## Cu$_{4}$AgPt$_{3}$ in Pmm2
r2SCAN+D3(BJ)-ATM results
density of states within about 0.2 eV of the Fermi level: 0.447 states/eV per atom

## FeMn$_{3}$Ni$_{4}$ in I4/mmm
AM05 results
density of states within about 0.2 eV of the Fermi level: 1.013 states/eV per atom
spin polarisation near the Fermi level: -35.68 %
largest spin moment on one atom: 3.296 μB

## L10 IrNb, +2% strain along the [001] axis, no transverse cell relaxation
MN12-L results
density of states within about 0.2 eV of the Fermi level: 0.821 states/eV per atom
mean Fermi velocity: 6.352 10⁵ m/s

## Sc$_{6}$BC in P2/m, (001) plane strained biaxially by +1.6%
LDA results
density of states within about 0.2 eV of the Fermi level: 1.318 states/eV per atom